Computed values

1. intermetallic Mg₅RhHg (No. 12): DFT-PBEsol unit cell dimension a 6.394 Å, b 6.379 Å, c 6.850 Å, mass density 5.052 g/cc, average nearest-neighbor distance ⟨d_NN⟩ 2.766 Å, average distance d_avg from Hg to the 12 nearest atoms 3.079 Å
2. intermetallic RuCo₂Ag (No. 156), (112̄0) surface plane, t_film = 6.6 Å: DFT (LDA) total magnetic moment per atom 0.86 μB/atom
3. intermetallic HfGa₂ (No. 65), neutral Hf-on-Ga antisite (Hf_Ga) (site 3 of 3), supercell size: 36 atoms, chemical potential limit: Hf-rich: SCAN+rVV10 (remark: doubtful: it includes the strain energy of another functional's geometry) E_f 0.29 eV
4. intermetallic BaCuZnAl (No. 160), Si dopant on an Al site (Si_Al), 1/8 substitution: PET-MAD-S 1.6 (machine-learned potential) substitutional energy -0.04 eV
5. intermetallic Au₃Ga₂Al (No. 59): DFT-PBEsol V/N 16.8 Å³ per atom
6. Cu2GeO3 (Cc): MACE-MPA-0 (machine-learned potential) E_f -1.02 eV/atom
7. Pb5S2SeTe2 (Imm2), (010) surface, 12.4 Å film: HSEsol ionization potential 4.83 eV
8. Ru3CuAl4 (P4/mmm), Zn substituting for Al, 25% Zn: DFT-r2SCAN D(E) averaged from about 0.4 eV below to about 0.4 eV above E_F 0.570 states/eV per atom
9. perovskite SrIrO₃ (No. 62), (001) surface plane, t_film = 11.0 Å: MS1 ionization potential 5.00 eV
10. Cd3Hg3S4Se2 (P3m1), As substituting for Se (next to 4 Cd), 1 in 6: DFT-r2SCAN unit cell dimension a 4.225 Å, c 20.88 Å, ⟨d_NN⟩ (dopant site, 4-fold coordination) 2.585 Å, ΔV/V (per-atom volumes) -0.156 %
11. strontium platinum gallium germanide (Sr₃PtGa₃Ge₂) (No. 189): DFT-HSE06 calculated E_g 0.00 eV
12. Mn₂FePtNiPd₇ (No. 8): PET-OMat-S (machine-learned potential) polycrystalline shear modulus in the Voigt-Reuss-Hill approximation 62.86 GPa, Hill-averaged Young's modulus 165.8 GPa, highest Gamma-point phonon wavenumber of the calculated cell 229.9 cm^-1, Mn₂FePtNi₈–Mn₂FePtPd₈ mixing energy (Cm endmembers as reference) 13.52 meV atom⁻¹, Poisson's ratio (Voigt–Reuss–Hill average) 0.319, longitudinal sound velocity v_l (polycrystalline) 4.625 km s⁻¹
13. MgCdB4 (Pmmm): BLYP calculated E_g 0.00 eV
14. tantalum niobium molybdenum phosphide (TaNbMo₄P₆) (No. 187), neutral Mo vacancy (V_Mo) (site 1 of 2), relative to the pure elements, supercell of 48 atoms: SevenNet-l3i5 (machine-learned potential) E_f 1.56 eV
15. Cd₂HgS₂Te (No. 44), neutral Cd vacancy (V_Cd), supercell size: 30 atoms: PBEsol+D3(BJ) calculated maximum gap around the Fermi energy 0.531 eV, calculated HOMO-LUMO gap 0.000 eV
16. Zr2SSeTe2 (Pm), sheet, 2 layers: r2SCAN+rVV10+SOC D(E) averaged from about 0.2 eV below to about 0.2 eV above E_F 0.144 states/eV per atom